Calculated properties

r2SCAN+rVV10 shifted to the HSE06 gap gives C9H13CuN4S4 (space group P-1) a refractive index at 589 nm (at 22° from a) of 1.71, a refractive index at 589 nm (along b) of 2.29 and a refractive index at 589 nm (at 42° from c) of 3.38.
r2SCAN meta-GGA predicts that AlGaY (space group Pnma) has an elastic constant (C44) of 68.4 GPa, an elastic constant (C55) of 63.0 GPa and an elastic constant (C66) of 69.5 GPa.